Calculated properties

With r2SCAN, we obtain for Sn<sub>3</sub>Pd<sub>12</sub>Nb in P4/mmm a DOS(E<sub>F</sub>) of 0.19 per eV per atom. Calculations on Ag<sub>3</sub>Y in I4/mmm with r2SCAN yield an average QTAIM atomic volume of Y of 15.2 Å³ and an average QTAIM atomic volume of Ag of 21.8 Å³. With r2SCAN, we obtain for Y<sub>8</sub>S<sub>11</sub> in Cmcm an Y 4d orbital occupancy per atom of 1.8, a S 3p orbital occupancy per atom of 4.8 and an occupied S 3p band centre relative to E<sub>F</sub> of -4.63 eV. Calculations on Cr<sub>2</sub>BaRb<sub>2</sub>O<sub>8</sub> in R-3m with r2SCAN yield a shear modulus μ of 17.7 GPa, a tensile modulus of 46.2 GPa, a Poisson's ratio ν of 0.31, a ρ of 4.16 g cm⁻³, a hydrostatic bulk modulus of 40.5 GPa and a Ranganathan–Ostoja-Starzewski anisotropy index of 0.31.